Calculated properties

## orthorhombic HfAl [Cmcm]
PBEsol + defect scattering theory results
remark: not checked against measurements
Δρ_0 per at.% excess Hf, Hf_Al antisite-compensated, dilute limit: 34.5 micro-ohm cm
Δρ_0 per at.% excess Al, Al_Hf antisite-compensated, dilute limit: 31.7 micro-ohm cm